second transition state for In–O bond cleavage in In(OH)2(H2O)-OIn(OH)2(H2O) (In2O3 cluster model) by HF in aqueous solution, 3 further explicit waters, etchant at 1 mol/L, a path on which the metal first binds the new group; at this point: In-O breaks
functional: ωB97M-V/SMD//B3LYP-D4
WBI of the In–O bond to the leaving group: 0.09
IAO charge on the central In atom: 1.63 e
leaving O atom charge (IAO): -0.91 e

SiI4 on bare TiO2 anatase (101), adsorbed as the whole molecule, 0.86 per square nanometre
functional: r²SCAN+rVV10
remark: not checked against measurements; at best metastable, as a reacted form is lower in r2SCAN+rVV10
E_ads (negative for stable adsorption): -1.13 eV